Formula, Symmetry, System, Theory, Result, experimental value
FeSi-type ruthenium monosilicide, #198, interstitial Al atom, "the study of a defect (r2SCAN, against HSE06's band edges)", "formation energy of the defect with the Fermi level at mid-gap, under growth conditions that favour it 5.57 eV; midgap interstitial formation energy E_form relative to the elemental phase 4.49 eV", -
Sr2Hf3O8, C2/m, "neutral Hf vacancy, Hf-rich", B3LYP, formation enthalpy 15.3 eV, -
ordered Hf₀.₅Zr₀.₅N (1 1 0) surface, #123, -, r2SCAN, workfunction 2.1 eV, -
BaCaSn (1 0 1) surface, #62, -, the study of adsorption in HSE06 (starting from r2SCAN+rVV10's structures), S adsorption energy (HSE06) -2.20 eV, -
ScAsO3, R3c, -, r2SCAN, cell volume per atom 12 Å^3/atom, -
HgCdTeSe, R3m, (01-18) surface, r2SCAN+rVV10, surface energy σ 0.3 J/m^2, -
rock-salt LaS, Fm-3m, -, r2SCAN, mass density 5.56 g/cm^3; cohesive energy Ec 5.88 eV/atom; D(EF) 0.586 per eV per atom, "density = 5.61 g/cm³ (cubic, 298 K), cohesive energy = 281 kcal/mol (298 K)"
Ti₃InB, #221, -, r2SCAN, elongation of the Wulff polyhedron 1; flatness of the Wulff polyhedron 1; largest {hkl} Wulff area fraction 51 %; mean surface energy of the equilibrium morphology 2.177 J/m^2; nanoparticle formation energy (size 5 nm) -0.193 eV/atom; Wulff shape sphericity Ψ 0.94, -
MnP-type molybdenum monoarsenide (2 1 0) surface, -, -, r2SCAN, surface energy σ 1.4 J/m^2, -
calcite-type vanadium borate, -, -, r2SCAN+U, mass density 4.05 g/cm^3; energy relative to the most stable decomposition products -41 meV atom⁻¹, -
PdZnIn (1 0 0) surface, #62, -, r2SCAN, surface energy σ 1.1 J/m^2, -
NaCl-type thorium monophosphide, -, -, PBEsol, mass density 8.95 g/cm^3; energy relative to the most stable decomposition products -269 meV atom⁻¹; D(EF) 0.62 per eV per atom, density = 8.81 g/cm³ (cubic)
SrNb₄O₆, #123, -, r2SCAN, enthalpy of formation -2.6 eV/atom, -
magnesium tantalate (MgTa₂O₆), #150, (033̄2) surface plane, r2SCAN, surface energy σ 1.4 J/m^2, -
BCAO (BaCo₂(AsO₄)₂), #148, -, r2SCAN, enthalpy of formation -1.7 eV/atom, -
Rb2HgSnTe4, I-42m, -, an optimally tuned hybrid with spin-orbit coupling, computed bandgap energy 1.3 eV, -